First-principles data

adsorbed Mn cluster of size n = 4 on Mo(110), putative global minimum, unreacted with the surface; r²SCAN+rVV10 (remark: this method missed its lab check); binding energy per atom relative to isolated adatoms (positive = bound) 0.23 eV; E_detach (one atom to an isolated adatom) 0.40 eV; Eb = (E_slab + n E_atom − E_cluster/slab)/n 3.54 eV; energy required to break up into separate 2- and 2-atom clusters on the surface 0.55 eV
polar orthorhombic ZrO2 (space group 29) with a cation-site Ti fraction of 12.5%, (001) film, -2% biaxial strain, Zr28Ti4O64 SQS cell, homogeneous polarization switching via the tetragonal phase; GGA-PBEsol (remark: not checked against measurements); polarization reversal barrier 51.5 meV per formula unit; energy difference between the reversed and initial states at fixed dopant positions 2.4 meV per formula unit; spontaneous polarization Ps (half the switched charge along c) 63.1 μC/cm2
HfO2 (monoclinic, P21/c) with anion-site fractions of 3.12% N and 3.12% H, fully relaxed Hf32O60N2H2 supercell; r²SCAN+rVV10; average AIM (Bader) charge of Hf 2.70 e; average AIM (Bader) charge of O -1.36 e; average AIM (Bader) charge of N -1.77 e; average AIM (Bader) charge of H -0.63 e
Ru substituting for Co at the coincidence interface of Si-terminated CoSi2(111) with Ru(0001), 0.86 nm² of interface per solute atom, supercell with 7:13 surface cells, rotation angle 5.2°, in-plane strains in Ru of 2% and 2%; RPBE (remark: the same calculation in r2SCAN missed its lab check; an idealized interface, with no sites tried inside the Ru; the conductor would break within itself first); free-surface minus interface segregation energy per solute atom (Rice-Wang, negative = embrittling), with the solute on the CoSi2 fracture surface 0.82 eV
hydroxylated α-cristobalite SiO2(101) with 4.9 single silanols per nm², reaction O-V(NMe2)3* + H2O → O-V(NMe2)2(OH)* + HNMe2 (co-reactant's ligand exchange; following O-H* + V(NMe2)4 → O-V(NMe2)3* + HNMe2; the grafted V is bonded to one O of the surface), surface cell area 1.63 nm²; transition-state theory on r²SCAN+rVV10 (remark: this method missed its lab check on barriers; the products lie above the transition state; the reference surface isn't in its lowest form; the reference surface relaxed to a lower form); log rate (base 10, s⁻¹ per free site) with the gas at 1 Torr as the initial state, at 200 °C 4.3; log rate (base 10, s⁻¹ per free site) with the gas at 1 Torr as the initial state, at 300 °C 3.7; log rate (base 10, s⁻¹ per free site) with the gas at 1 Torr as the initial state, at 400 °C 3.3; log10 of the surface reaction rate constant in s⁻¹, starting from the adsorbed state, at 100 °C 8.9; log10 of the surface reaction rate constant in s⁻¹, starting from the adsorbed state, at 200 °C 9.6; log10 of the surface reaction rate constant in s⁻¹, starting from the adsorbed state, at 300 °C 10.0
4H-SiC(11-20) dosed from the pristine state to 7.5 adsorbed HBr per nm², surface unit cell of 1.07 nm²; RPBE//r²SCAN+rVV10 (remark: r2SCAN+rVV10 missed its lab check on level shifts); surface-modification-induced change in vacuum level relative to the electrostatic potential at the slab center 0.32 eV
breaking of the Mo-O bond in a cluster model of MoO3, MoO2(OH)-OMoO2OH, on reaction with OH⁻ in the aqueous phase, microsolvated by 3 additional H2O, c(etchant) = 1 mol/L, bond hydrolysis; ωB97M-V/C-PCM//B3LYP-D4 (remark: this method missed its lab check; the change with temperature is unreliable; the metal has fewer neighbors than in many solids, so may react far more easily than its film; the metal may hold too few waters; ωB97M-V's barriers on metals are below measured ones; forms with a further bridge, which can be much lower, were left out); base-10 logarithm of the per-bond Eyring rate in s⁻¹ at 80 °C and an etchant concentration of 1 mol L⁻¹ 7.0
substitutional Mn on Si sites at the (111) twin boundary of MnP-type NiSi, solute coverage of one atom per 1.14 nm²; RPBE (remark: not checked against measurements); E_seg,min (from a substitutional site in bulk NiSi, negative if bound) -0.03 eV
slab of Pca2_1 Hf0.5Zr0.5O2(001) in contact on both sides with the (001) surface of short-circuited tantalum electrodes, single-domain cation-ordered film of 8 cation layers, sharp interfaces, bcc Ta electrodes strained to the film lattice, P relative to cubic fluorite; PBEsol on r²SCAN+rVV10 geometries (remark: not checked against measurements); out-of-plane electric field E_film (negative if opposed to the polarization P) -1.5 MV/cm
hydrolytic Si–N scission by the acid H3O⁺(aq) in a Si(NH2)(OH)2-NH2 cluster representing silicon nitride, second alternative to the lowest reaction path found, via an associative mechanism, 3 extra explicit waters, c(etchant) = 1 mol/L; LC-ωPBE-D3(BJ)/SMD//B3LYP-D4 (remark: this method missed its lab check; ωB97M-V's Si-N barriers are far below those from measured etch rates); ΔG‡ at 25 °C (maximum rise in G from the reactants or any prior minimum) 35.9 kJ/mol
single Bi adatom at a close-packed step of Ir(100); transition-state theory on r²SCAN+rVV10 (remark: this method missed its lab check on barriers); periphery-diffusion hopping rate per path along the foot of the step at 25 °C 1100 s⁻¹; periphery-diffusion hopping rate per path along the foot of the step at 100 °C 81000 s⁻¹; periphery-diffusion hopping rate per path along the foot of the step at 250 °C 1.1e+07 s⁻¹; periphery-diffusion hopping rate per path along the foot of the step at 400 °C 1.6e+08 s⁻¹
hexagonal BN, O–vacancy defect pair (O_N–V_B), at the measured lattice, charge 0, spin 1, about C2v symmetry, nucleus: B with 3 N at 1.40 to 1.46 Å, 1.4 Å from the atom with the most spin, mean of 2 alike; r²SCAN on HSE06 geometries (remark: in a test radical the isotropic part was over 25% off the all-electron value); ¹¹B isotropic HFCC -9.75 MHz; ¹¹B anisotropic hyperfine constant b (A∥ = a + 2b) 3.49 MHz
polar Pca2₁ Hf0.75Zr0.25O2 containing Ca on 6.25% of cation sites together with compensating O-site vacancies on 3.12% of O sites, no applied stress, Hf23Zr7Ca2O62 quasirandom supercell (one configuration), homogeneous reversal via polar-spacer layer interchange; r²SCAN+rVV10; mean anion–cation relative displacement 0.515 Å; average dynamical charge per anion along the switching path -1.96 e
wurtzite AlN in P63mc, Hf–vacancy defect pair (Hf_Al–V_Al), charge +1, spin 3/2, about Cs symmetry, nucleus: N with 3 Al at 1.89 to 1.94 Å, 3.54 Å from the atom with the most spin; PBEsol on HSE06 geometries (remark: the ground state is unsure); isotropic ¹⁴N hfcc 6.87 MHz; dipolar hyperfine coupling T of ¹⁴N (A∥ = A_iso + 2T) 9.89 MHz; CQ(¹⁴N) 4.08 MHz; N↑ − N↓ in the atom's Voronoi cell 0.670 electrons
free-standing (010) slab of polar orthorhombic (Pca21) HfO2 with 6 cation layers, bulk P along [001], HF surface density of 1 per 26 Å² on each of the two faces; r²SCAN+rVV10 (remark: not checked against measurements; the bare film is only metastable); mean HF uptake energy per molecule, relative to the adsorbate-free film (negative if downhill) -2.598 eV
non-crystalline In–Ga–Zn oxide with [In]:[Ga]:[Zn] = 2:3:1, O atom (bonded to 1 In, 1 Ga and 2 Zn; 3.37 Å from the defect) at an O vacancy (charge +2; the missing O was bonded to 1 In, 1 Ga and 1 Zn; nearest metals Zn at 2.3 Å, In at 2.4 Å, Ga at 2.6 Å, In at 3.0 Å and In at 3.2 Å); r²SCAN (remark: such values missed their lab check; a learned potential made the glass; includes a lasting rearrangement of the glass; the sign means little, as η is near 1); ¹⁷O QCC (C_Q) -3.14 MHz; EFG tensor asymmetry 0.99
clean Ta(110), surface Ta atom (bonded to H and 10 Ta; level with the adsorbate-free surface's top heavy atom) beside the adsorbed product of the step Hf(NMe2)4 → Hf(NMe2)3* + NMe2*, adsorption density 0.81 nm⁻²; PBEsol ΔSCF on r²SCAN+rVV10 geometries (remark: its lab check passed, but had no case like this; the product may have lower forms); Ta 4f7/2 binding energy (referenced to the Fermi level, calibrated to one measured line) 21.90 eV; XPS chemical shift of Ta 4f7/2 from the substrate component 0.33 eV
O vacancy near the interface of HfO2 on SiO2 on Si(001), amorphous SiO2 at its second interface with HfO2 (interface 3), 0.8 Å into the SiO2, site with 2 bonds to Hf and 1 to Si; TASK (remark: one site in one model; shallow levels aren't counted; the defect moves or rebonds away from this site); stable charge state throughout the Si band gap 0.00 e
Ta–O bond cleavage in TaO(OH)2-OTaO(OH)2 (a cluster model of Ta2O5) by HF in aqueous solution, 2 additional explicit waters, etchant concentration 1 mol/L, via initial coordination of the entering group to the metal; ωB97M-V/SMD//B3LYP-D4 (remark: this method missed its lab check; the vibrations don't confirm a saddle; the metal has fewer neighbors than in many solids, so may react far more easily than its film; the metal may hold too few waters; ωB97M-V's barriers on metals are below measured ones; forms with a further bridge, which can be much lower, were left out); gas-phase electronic term ΔE‡_gas of the Gibbs energy of activation at 25 °C 50.8 kJ/mol; continuum solvation contribution to ΔG‡ at 25 °C 20.8 kJ/mol; zero-point energy contribution to the Gibbs free energy of activation at 25 °C -4.2 kJ/mol; thermal enthalpy contribution to the Gibbs free energy of activation at 25 °C -1.4 kJ/mol; entropic barrier −TΔS‡ at 25 °C 1.0 kJ/mol
A-La2O3, Y–O defect pair (Y_La–O_i), charge -2, at a 4-fold site of O, C1 symmetry, local vibrational mode: the only one, mostly of atoms other than the defect's O; r²SCAN (remark: its lab check passed, but had no case like this; the structure may be metastable in r2SCAN); Δω_harm (¹⁶O → ¹⁸O at the defect O) -1.2 cm-1; harmonic mode shift Δν upon ¹⁸O labeling of one ¹⁶O site 2.72 Å away from the defect O -13.8 cm-1
surface dissociation step CH3N(CH2)CHCH* + * → CH3N(CH)CHCH* + H* on Co/Si-terminated CoSi2(110); RPBE//rev-vdW-DF2; intrinsic activation energy of the surface step, from the adsorbed reactant 0.25 eV
non-crystalline In–Ga–Zn oxide with [In]:[Ga]:[Zn] = 3:2:1, O atom (bonded to 3 In and 1 Zn; 3.76 Å from the defect) at interstitial H (charge -1; as a hydroxyl; nearest metals In at 2.4 Å, Zn at 2.4 Å, In at 2.5 Å, Ga at 2.6 Å and In at 3.1 Å); r²SCAN (remark: such values missed their lab check; a learned potential made the glass; metals trap two of the electrons, and in HSE06 such forms are almost never as stable as charge +1); ¹⁷O QCC (C_Q) -3.47 MHz; EFG tensor asymmetry 0.74
transition state 2 for aqueous-phase rupture of the Si–O bond by H₂O with NH3 assistance in a Si(OH)F2-OSi(OH)3 cluster representing SiO2, 3 further explicit waters, etchant at 1 mol/L, associative path; at this point: Si-O breaks; B3LYP-D4/C-PCM; internuclear distance of the scissile Si–O bond to the leaving group 2.562 Å; imaginary frequency magnitude 53 cm-1
Sn_i in amorphous ZrO2, most stable site in each amorphous cell, cell-averaged; r²SCAN+rVV10 on r²SCAN geometries (remark: not checked against measurements; a learned potential made the glass); (2+/4+) charge transition level above the VBM 2.23 eV; (0/2+) charge transition level above the VBM 3.35 eV
rutile GeO2:Mo (P42/mnm) with Mo_Ge on 4.17% of Ge sites, 1.5×10²¹ cm⁻³, neutral dopants in a periodic supercell, undoped r2SCAN lattice parameters, without SOC; r²SCAN (remark: not checked against measurements); computed mean energy of the second-lowest majority-spin Mo d gap level relative to the VBM 2.01 eV; computed bottom of the second-lowest majority-spin Mo d level in the gap (above the valence band edge) 1.98 eV; computed top of the second-lowest majority-spin Mo d level in the gap (above the valence band edge) 2.04 eV; second-lowest majority-spin Mo-d gap level occupancy 100 %; share on Mo of the second-lowest majority-spin Mo d level in the gap 69 %
SiO2 on Si3N4, N atom (bonded to 2 Si at 1.61 to 1.64 Å with an angle of 117°; 0.0 Å from the defect's centre; 4.4 Å into the amorphous Si3N4 from the interface) at an N dangling bond (backed by two Si) (charge -1; 4.4 Å into the amorphous Si3N4 from the interface) in a stack; HSE06 ΔSCF (remark: atoms' shifts narrowly missed their lab check; one small model of the interface); N 1s BE shift vs. the same atom without the defect -2.92 eV
m-ZrO2, Rh at the Zr position (Rh_Zr), charge +1, spin 1, about C1 symmetry, nucleus: Rh with 6 O at 1.82 to 2.14 Å, part of the defect and with the most spin; r²SCAN on HSE06 geometries (remark: transition-metal guests' couplings missed their lab check; the orbital term is left out, and may be large); A_iso(¹⁰³Rh) 35.5 MHz; anisotropic ¹⁰³Rh hyperfine constant b (A∥ = a + 2b) -9.52 MHz
amorphous Ga-Zn-O with Ga:Zn = 2:1, Ga atom (bonded to 5 O; 3.84 Å from the defect) at interstitial H (charge -1; as H on metal; nearest metals Ga at 1.6 Å, Zn at 2.1 Å, Ga at 2.3 Å, Ga at 2.9 Å and Ga at 3.1 Å); HSE06 on r²SCAN geometries (remark: such values missed their lab check; a learned potential made the glass; usually not the lowest form at this charge; includes a lasting rearrangement of the glass; the sign means little, as η is near 1); gallium-71 quadrupolar coupling C_Q 19.9 MHz
2×1-reconstructed Si(001) surface with its top layer of Ge, otherwise clean, reaction SiHCl* → SiH* + Cl* (decomposition of an adsorbed fragment; the group's Cl moves to a surface Ge atom that is two bonds from its site) bridging the two atoms of one dimer (Ge and Ge), 2.36 nm² surface cell; HSE06-D3(BJ)//r²SCAN+rVV10 (remark: its k-points omit Γ, so the gap may be too wide); computed thin-slab band gap with surface states for the starting surface 1.07 eV; highest occupied level of the slab relative to the vacuum level before the reaction -5.27 eV; vacuum-referenced LUMO level of the slab prior to the reaction -4.20 eV
Ti in P63/mmc, Os substituting for Ti at the unstable stacking fault for 1/3[-12-10] slip on (10-10); RPBE on r²SCAN geometries (remark: not checked against measurements; a lower structure may be missing); segregation energy at the site closest to the fault plane (negative = bound) -0.332 eV; minimum segregation energy among sites near the fault, negative if attractive -0.586 eV
GaAl3P4 in P-43m, F on P's site, an ordered alloy; HSE; nearest-neighbour F–Al distance, charge state +2 1.90 Å; off-centre displacement of the F atom at charge +2 0.83 Å; nearest-neighbour F–Al distance, charge state 0 1.86 Å; off-centre displacement of the F atom at charge 0 1.24 Å
cubic Y2O3, Co interstitial (Co_i), chemical potentials referenced to the elemental phases; rev-vdW-DF2 with HSE06 band edges (remark: a lower state may be missing; not checked against measurements); ΔHf (EF = E_VBM + Eg/2) 2.70 eV; q minimizing the formation energy E_f(q) at EF = Eg/2 above the VBM 1 e